Computed values

## beta-cristobalite SiO2 (I-42d)
DFT (r2SCAN) results
hole effective mass (harmonic mean over directions): 3.231 m_e

## orthorhombic Sc4CoCu3 (Pmm2, #25)
BLYP results
average DOS within approximately ±0.2 eV of the Fermi level: 0.762 states/eV per atom